First-principles data

According to r2SCAN + a Boltzmann size-effect model, SnP (space group I4mm) ((111) top surface, current along [1-10], single crystal with fully diffuse surfaces) (remark: not checked against measurements; its bulk resistivity comes from a calculation that missed its lab check) has an electrical resistivity at T = 295 K for a square cross-section interconnect line with 5 nm width of 14.7 μΩ-cm, an electrical resistivity at T = 295 K for a square cross-section interconnect line with 10 nm width of 10.3 μΩ-cm and an electrical resistivity at T = 295 K for a square cross-section interconnect line with 20 nm width of 8.13 μΩ-cm.
According to r2SCAN + a Boltzmann size-effect model, MgAlSi (space group Pnma) ((100) top surface, current along [010], single crystal with fully diffuse surfaces) (remark: not checked against measurements; its bulk resistivity comes from a calculation that missed its lab check) has an electrical resistivity at T = 295 K for a square cross-section interconnect line with 5 nm width of 24.2 μΩ-cm, an electrical resistivity at T = 295 K for a square cross-section interconnect line with 10 nm width of 16.4 μΩ-cm and an electrical resistivity at T = 295 K for a square cross-section interconnect line with 20 nm width of 12.2 μΩ-cm.
At the RPBE + a Boltzmann size-effect model level, CsCl-type ZnAg (orientation-averaged, single crystal, diffuse surface scattering (p = 0)) (remark: not checked against measurements; its bulk resistivity comes from a calculation that missed its lab check) shows an electrical resistivity at T = 295 K for a square cross-section interconnect line with 5 nm width of 23.7 μΩ-cm, an electrical resistivity at T = 295 K for a square cross-section interconnect line with 10 nm width of 15.3 μΩ-cm, an electrical resistivity at T = 295 K for a square cross-section interconnect line with 20 nm width of 11.1 μΩ-cm and an electrical resistivity at T = 295 K for a square cross-section interconnect line with 50 nm width of 8.63 μΩ-cm.
According to r2SCAN + a Boltzmann size-effect model, orthorhombic ScGe$_2$ (scandium germanide) (space group Cmcm, #63) (orientation-averaged, single crystal, diffuse surface scattering (p = 0)) (remark: not checked against measurements; its bulk resistivity comes from a calculation that missed its lab check) has an electrical resistivity at T = 295 K for a square cross-section interconnect line with 5 nm width of 49.6 μΩ-cm, an electrical resistivity at T = 295 K for a square cross-section interconnect line with 10 nm width of 35.1 μΩ-cm, an electrical resistivity at T = 295 K for a square cross-section interconnect line with 20 nm width of 27.8 μΩ-cm and an electrical resistivity at T = 295 K for a square cross-section interconnect line with 50 nm width of 23.7 μΩ-cm.
At the r2SCAN + a Boltzmann size-effect model level, cuprostibite (Cu$_2$Sb) ((100)-oriented single crystal, current in the (100) plane at 90° to [010], completely diffuse boundary scattering at the surfaces) (remark: not checked against measurements; its bulk resistivity comes from a calculation that missed its lab check) shows an electrical resistivity at T = 295 K for a square cross-section interconnect line with 5 nm width of 46.7 μΩ-cm, an electrical resistivity at T = 295 K for a square cross-section interconnect line with 10 nm width of 28.3 μΩ-cm and an electrical resistivity at T = 295 K for a square cross-section interconnect line with 20 nm width of 19.2 μΩ-cm.
At the r2SCAN + a Boltzmann size-effect model level, Cu3Au-type Ir$_3$Ti (orientation-averaged, single crystal, diffuse surface scattering (p = 0)) (remark: not checked against measurements; its bulk resistivity comes from a calculation that missed its lab check) shows an electrical resistivity at T = 295 K for a square cross-section interconnect line with 5 nm width of 28.9 μΩ-cm, an electrical resistivity at T = 295 K for a square cross-section interconnect line with 10 nm width of 20.7 μΩ-cm, an electrical resistivity at T = 295 K for a square cross-section interconnect line with 20 nm width of 16.6 μΩ-cm and an electrical resistivity at T = 295 K for a square cross-section interconnect line with 50 nm width of 14.1 μΩ-cm.
According to r2SCAN + a Boltzmann size-effect model, bcc V ((110)-oriented single crystal, current in the (110) plane at 90° to [1$\bar{1}$1], completely diffuse boundary scattering at the surfaces) (remark: not checked against measurements; the mean free path is too short for Boltzmann transport to be reliable) has an electrical resistivity at T = 295 K for a square cross-section interconnect line with 5 nm width of 35.9 μΩ-cm, an electrical resistivity at T = 295 K for a square cross-section interconnect line with 10 nm width of 32.5 μΩ-cm and an electrical resistivity at T = 295 K for a square cross-section interconnect line with 20 nm width of 31.0 μΩ-cm.
At the r2SCAN + a Boltzmann size-effect model level, orthorhombic Nb$_2$B$_3$ (niobium boride) (space group Cmcm, #63) ((010)-oriented single crystal, current in the (010) plane at 90° to [001], completely diffuse boundary scattering at the surfaces) (remark: not checked against measurements; its bulk resistivity comes from a calculation that missed its lab check) shows an electrical resistivity at T = 295 K for a square cross-section interconnect line with 5 nm width of 37.4 μΩ-cm, an electrical resistivity at T = 295 K for a square cross-section interconnect line with 10 nm width of 24.2 μΩ-cm and an electrical resistivity at T = 295 K for a square cross-section interconnect line with 20 nm width of 17.6 μΩ-cm.
According to r2SCAN + a Boltzmann size-effect model, tetragonal YCo$_2$B$_2$ (yttrium cobalt boride) (space group I4/mmm, #139) (J ∥ [010] on (101), single crystal, Fuchs-Sondheimer-type diffuse surfaces with p = 0) (remark: not checked against measurements; its bulk resistivity comes from a calculation that missed its lab check) has an electrical resistivity at T = 295 K for a square cross-section interconnect line with 5 nm width of 54.5 μΩ-cm, an electrical resistivity at T = 295 K for a square cross-section interconnect line with 10 nm width of 34.0 μΩ-cm and an electrical resistivity at T = 295 K for a square cross-section interconnect line with 20 nm width of 23.7 μΩ-cm.
At the r2SCAN + a Boltzmann size-effect model level, alpha-AlTi$_3$C$_2$ (J ∥ [1$\bar{1}$00] on (11$\bar{2}$0), single crystal, Fuchs-Sondheimer-type diffuse surfaces with p = 0) (remark: not checked against measurements; its bulk resistivity comes from a calculation that missed its lab check) shows an electrical resistivity at T = 295 K for a square cross-section interconnect line with 5 nm width of 29.6 μΩ-cm, an electrical resistivity at T = 295 K for a square cross-section interconnect line with 10 nm width of 21.3 μΩ-cm and an electrical resistivity at T = 295 K for a square cross-section interconnect line with 20 nm width of 16.8 μΩ-cm.
According to PBEsol + a Boltzmann size-effect model, YNi2Si2 (space group I4/mmm) (averaged over orientations, single crystal with fully diffuse surfaces) (remark: not checked against measurements; its bulk resistivity comes from a calculation that missed its lab check) has an electrical resistivity at T = 295 K for a square cross-section interconnect line with 5 nm width of 39.1 μΩ-cm, an electrical resistivity at T = 295 K for a square cross-section interconnect line with 10 nm width of 28.2 μΩ-cm, an electrical resistivity at T = 295 K for a square cross-section interconnect line with 20 nm width of 22.7 μΩ-cm and an electrical resistivity at T = 295 K for a square cross-section interconnect line with 50 nm width of 19.5 μΩ-cm.
At the r2SCAN + a Boltzmann size-effect model level, cubic Li$_2$RhGa intermetallic (space group F$\bar{4}$3m, #216) (J ∥ [10$\bar{1}$] on (111), single crystal, Fuchs-Sondheimer-type diffuse surfaces with p = 0) (remark: not checked against measurements; its bulk resistivity comes from a calculation that missed its lab check) shows an electrical resistivity at T = 295 K for a square cross-section interconnect line with 5 nm width of 25.5 μΩ-cm, an electrical resistivity at T = 295 K for a square cross-section interconnect line with 10 nm width of 16.9 μΩ-cm and an electrical resistivity at T = 295 K for a square cross-section interconnect line with 20 nm width of 12.4 μΩ-cm.
At the r2SCAN + a Boltzmann size-effect model level, NiB (space group Cmcm) ((011) top surface, current in that plane and perpendicular to [100], single crystal with fully diffuse surfaces) (remark: not checked against measurements; its bulk resistivity comes from a calculation that missed its lab check) shows an electrical resistivity at T = 295 K for a square cross-section interconnect line with 5 nm width of 30.5 μΩ-cm, an electrical resistivity at T = 295 K for a square cross-section interconnect line with 10 nm width of 19.7 μΩ-cm and an electrical resistivity at T = 295 K for a square cross-section interconnect line with 20 nm width of 14.3 μΩ-cm.
According to RPBE + a Boltzmann size-effect model, tetragonal YRu$_2$Si$_2$ (yttrium ruthenium silicide) (space group I4/mmm, #139) (orientation-averaged, single crystal, diffuse surface scattering (p = 0)) (remark: not checked against measurements; its bulk resistivity comes from a calculation that missed its lab check) has an electrical resistivity at T = 295 K for a square cross-section interconnect line with 5 nm width of 45.1 μΩ-cm, an electrical resistivity at T = 295 K for a square cross-section interconnect line with 10 nm width of 30.8 μΩ-cm, an electrical resistivity at T = 295 K for a square cross-section interconnect line with 20 nm width of 23.7 μΩ-cm and an electrical resistivity at T = 295 K for a square cross-section interconnect line with 50 nm width of 19.6 μΩ-cm.
At the r2SCAN + a Boltzmann size-effect model level, MgCu2-type LuAl$_2$ ((110)-oriented single crystal, current in the (110) plane at 90° to [1$\bar{1}$0], completely diffuse boundary scattering at the surfaces) (remark: not checked against measurements; its bulk resistivity comes from a calculation that missed its lab check) shows an electrical resistivity at T = 295 K for a square cross-section interconnect line with 5 nm width of 47.1 μΩ-cm, an electrical resistivity at T = 295 K for a square cross-section interconnect line with 10 nm width of 33.9 μΩ-cm and an electrical resistivity at T = 295 K for a square cross-section interconnect line with 20 nm width of 27.1 μΩ-cm.
At the r2SCAN + a Boltzmann size-effect model level, HfRh3 (space group Pm-3m) (averaged over orientations, single crystal with fully diffuse surfaces) (remark: not checked against measurements; its bulk resistivity comes from a calculation that missed its lab check) shows an electrical resistivity at T = 295 K for a square cross-section interconnect line with 5 nm width of 26.6 μΩ-cm, an electrical resistivity at T = 295 K for a square cross-section interconnect line with 10 nm width of 18.8 μΩ-cm, an electrical resistivity at T = 295 K for a square cross-section interconnect line with 20 nm width of 14.9 μΩ-cm and an electrical resistivity at T = 295 K for a square cross-section interconnect line with 50 nm width of 12.5 μΩ-cm.
According to r2SCAN + a Boltzmann size-effect model, Cu2ScAl (space group Fm-3m) ((001) top surface, current in that plane and perpendicular to [110], single crystal with fully diffuse surfaces) (remark: not checked against measurements; its bulk resistivity comes from a calculation that missed its lab check) has an electrical resistivity at T = 295 K for a square cross-section interconnect line with 5 nm width of 42.3 μΩ-cm, an electrical resistivity at T = 295 K for a square cross-section interconnect line with 10 nm width of 27.2 μΩ-cm and an electrical resistivity at T = 295 K for a square cross-section interconnect line with 20 nm width of 19.8 μΩ-cm.
According to r2SCAN + a Boltzmann size-effect model, FeB-type TiSi (space group Pnma, #62) ((101)-oriented single crystal, current in the (101) plane at 90° to [010], completely diffuse boundary scattering at the surfaces) (remark: not checked against measurements; its bulk resistivity comes from a calculation that missed its lab check) has an electrical resistivity at T = 295 K for a square cross-section interconnect line with 5 nm width of 85.4 μΩ-cm, an electrical resistivity at T = 295 K for a square cross-section interconnect line with 10 nm width of 53.2 μΩ-cm and an electrical resistivity at T = 295 K for a square cross-section interconnect line with 20 nm width of 36.6 μΩ-cm.
At the r2SCAN + a Boltzmann size-effect model level, L12 Rh$_3$Nb (J ∥ [100] on (001), single crystal, Fuchs-Sondheimer-type diffuse surfaces with p = 0) (remark: not checked against measurements; its bulk resistivity comes from a calculation that missed its lab check) shows an electrical resistivity at T = 295 K for a square cross-section interconnect line with 5 nm width of 26.9 μΩ-cm, an electrical resistivity at T = 295 K for a square cross-section interconnect line with 10 nm width of 17.7 μΩ-cm and an electrical resistivity at T = 295 K for a square cross-section interconnect line with 20 nm width of 13.0 μΩ-cm.
At the PBEsol + a Boltzmann size-effect model level, hexagonal NbAu$_2$ intermetallic (space group P6/mmm, #191) ((0001)-oriented single crystal, current in the (0001) plane at 90° to [11$\bar{2}$0], completely diffuse boundary scattering at the surfaces) (remark: not checked against measurements; its bulk resistivity comes from a calculation that missed its lab check; the phonons aren't converged; the lattice has imaginary phonons at 295 K in one or more functionals) shows an electrical resistivity at T = 295 K for a square cross-section interconnect line with 5 nm width of 79.3 μΩ-cm, an electrical resistivity at T = 295 K for a square cross-section interconnect line with 10 nm width of 51.7 μΩ-cm and an electrical resistivity at T = 295 K for a square cross-section interconnect line with 20 nm width of 37.5 μΩ-cm.
According to r2SCAN + a Boltzmann size-effect model, hexagonal Al$_3$Ir intermetallic (space group P6$_3$/mmc, #194) ((11$\bar{2}$0)-oriented single crystal, current in the (11$\bar{2}$0) plane at 90° to [1$\bar{1}$00], completely diffuse boundary scattering at the surfaces) (remark: not checked against measurements; its bulk resistivity comes from a calculation that missed its lab check; the lattice has imaginary phonons at 295 K in one or more functionals) has an electrical resistivity at T = 295 K for a square cross-section interconnect line with 5 nm width of 95.6 μΩ-cm, an electrical resistivity at T = 295 K for a square cross-section interconnect line with 10 nm width of 69.9 μΩ-cm and an electrical resistivity at T = 295 K for a square cross-section interconnect line with 20 nm width of 53.0 μΩ-cm.
According to r2SCAN + a Boltzmann size-effect model, delta-Al$_3$Ni$_2$ (space group P$\bar{3}$m1, #164) ((10$\bar{1}$0)-oriented single crystal, current in the (10$\bar{1}$0) plane at 90° to [$\bar{1}$2$\bar{1}$0], completely diffuse boundary scattering at the surfaces) (remark: not checked against measurements; its bulk resistivity comes from a calculation that missed its lab check) has an electrical resistivity at T = 295 K for a square cross-section interconnect line with 5 nm width of 28.3 μΩ-cm, an electrical resistivity at T = 295 K for a square cross-section interconnect line with 10 nm width of 18.9 μΩ-cm and an electrical resistivity at T = 295 K for a square cross-section interconnect line with 20 nm width of 13.2 μΩ-cm.
At the r2SCAN + a Boltzmann size-effect model level, Heusler AlHfNi$_2$ (space group Fm$\bar{3}$m, #225) (J ∥ [110] on (001), single crystal, Fuchs-Sondheimer-type diffuse surfaces with p = 0) (remark: not checked against measurements; its bulk resistivity comes from a calculation that missed its lab check) shows an electrical resistivity at T = 295 K for a square cross-section interconnect line with 5 nm width of 59.2 μΩ-cm, an electrical resistivity at T = 295 K for a square cross-section interconnect line with 10 nm width of 48.2 μΩ-cm and an electrical resistivity at T = 295 K for a square cross-section interconnect line with 20 nm width of 43.1 μΩ-cm.
According to r2SCAN + a Boltzmann size-effect model, orthorhombic Rh$_2$Si (rhodium silicide) (space group Pnma, #62) (J ∥ [1$\bar{1}$0] on (110), single crystal, Fuchs-Sondheimer-type diffuse surfaces with p = 0) (remark: not checked against measurements; its bulk resistivity comes from a calculation that missed its lab check) has an electrical resistivity at T = 295 K for a square cross-section interconnect line with 5 nm width of 91.5 μΩ-cm, an electrical resistivity at T = 295 K for a square cross-section interconnect line with 10 nm width of 75.9 μΩ-cm and an electrical resistivity at T = 295 K for a square cross-section interconnect line with 20 nm width of 68.3 μΩ-cm.